| crystal | case | functional | remark | Ru–H bond length [Å] | shortest Ru-Ru bond distance [Å] | length of the longest ruthenium–ruthenium bond [Å] | Ru–Si bond length to the adsorbate [Å] |
|---|---|---|---|---|---|---|---|
| bare Ru(0001) | surface Ru atom (bonded to H and 9 Ru, and to Si of the adsorbate; 0.1 Å above the adsorbate-free surface's top heavy atom) beside reacted SiHCl3 (split into Cl2Si (on Ru), H (on Ru) and Cl (on Ru)), coverage 0.99 per nm² | r2SCAN+rVV10 | other products may be lower | 1.79 | 2.64 | 2.77 | 2.34 |